orthorhombic hafnium scandium indium nitride (Hf6ScInN2) (Amm2, #38); r2SCAN+SOC (remark: doubtful: it includes the strain energy of another functional's geometry); formation energy from the elements: -0.85 eV per atom
trigonal sodium scandium cadmium chloride (NaScCdCl6) (P3, #143); SevenNet-l3i5 (machine-learned potential); formation energy from the elements: -1.58 eV per atom
orthorhombic CdBeSSe (Pmn2_1, #31); optB88-vdW (remark: doubtful: it includes the strain energy of another functional's geometry); formation energy from the elements: -0.81 eV per atom
trigonal cobalt nickel silicide (Co2NiSi6) (P-3m1, #164); mBEEF; formation energy from the elements: -0.38 eV per atom